kesterite-type copper zinc silicon selenide, temperature: 300 / DFT-r2SCAN / phonon thermal conductivity κ_ph in the direction where it is highest, from the Boltzmann equation with r2SCAN at room temperature 4.78 W m⁻¹ K⁻¹ / isotropic average of the lattice thermal conductivity tensor at room temperature without isotopic disorder (phonon Boltzmann equation, r2SCAN meta-GGA) 4.80 W m⁻¹ K⁻¹ / 4-phonon to total scattering rate ratio for heat-carrying modes (phonon BTE, r2SCAN, 300 K) 14.3 % / phonon MFP at 50% of cumulative κ_L at room temperature from the Boltzmann transport equation with r2SCAN 129.8 nm / aa component of the lattice thermal conductivity tensor at room temperature (BTE with r2SCAN force constants) 4.75 W m⁻¹ K⁻¹ / phonon thermal conductivity along b at room temperature from r²SCAN Boltzmann transport calculations 4.75 W m⁻¹ K⁻¹
Lu2AsTe (space group P63/mmc) / r2SCAN+rVV10, from the Fermi surface / ⟨ω_p⟩ 3.70 eV
Be3AlPSe3 (space group R3m) / DFT-HSE06 / calculated energy band gap 2.7 eV
Ta2HfON4 (space group Cmcm), temperature: 300, grain: 20 / DFT-HSE06 / lattice thermal conductivity along the c axis at room temperature (BTE, HSE06) 7.19 W m⁻¹ K⁻¹
TaCuLi2Se4(110) surface (space group P-42m) / DFT-r2SCAN / γ_surf 0.3 J/m^2
AlCdCuS3 (space group Cm) / DFT-HSE06 / calculated minimum direct band gap 1.94 eV / ρ_calc 3.99 g cm⁻³ / energy relative to the most stable decomposition products 30 meV atom⁻¹
SnC2NH8I3 (space group Pm) / DFT-HSE06 / calculated minimum direct band gap 1.38 eV
GaIn2N3 (space group Cmc21) / Meep, on r2SCAN+rVV10 with the gap of HSE06 / polarization extinction ratio (PER) of the wire grid at 193 nm 38.6 dB / wire-grid transmittance T at λ = 193 nm 25 %
SiP (silicon phosphide) (space group I4/m), temperature: 300, carriers: holes, doping: 19 / DFT-r2SCAN / AMSET p-type PF_best/PF_worst at room temperature and the optimal doping for the best axis 4.6 / ZT_max (p-type, T = 300 K, κ_ph assumed) 0.41 / deformation potential constant for holes 1.7 eV / clamped-ion permittivity ε_∞ used for AMSET transport calculations 9.0 / ε_s (AMSET input) 10.1
Rb2Si4O9 (space group P63/m) / DFT-r2SCAN / calculated energy band gap 5.6 eV
Ga3FeAs4 (space group P-4m2), carriers: holes / HSE06 with spin-orbit coupling where it matters, at 300 K (remark: without spin-orbit coupling) / HSE06 density-of-states hole mass m_dh 4.10 m_e
CsBaYWO6 (space group F-43m), (210) surface / DFT-r2SCAN / γ_surf 1.0 J/m^2
Pb2GeTa4O13 (space group P21), (001) surface / DFT-r2SCAN / ionization potential 6.5 eV
CsNiTe (space group Pnma) / DFT-r2SCAN / compression modulus 21 GPa
Lu2CdS4 (space group Fd-3m) / r2SCAN+rVV10 / calculated Kane parameter E_p for the transition across the lowest direct bandgap 1.26 eV
Ti2YLaO5S2 (space group I4mm) / DFT-r2SCAN / static k value 61